Calculated properties

| Compound | Space group | Case | Functional | Calculated VBM–CBM gap [eV] |
|---|---|---|---|---|
| Sc2Ge2Se5 | Cm | - | r2SCAN+SOC | 1.05 |
| Fe₃Y₂Si(101̄0) | No. 194 | 13.2 Å thick layer | HISS | 0.00 |
| HfBaAs₂(112̄0) | No. 166 | 4.0 Å thick layer | r2SCAN+SOC | 1.31 |
| Cu2HgGeSSe3 | Cm | - | DFT (LDA) | 0.00 |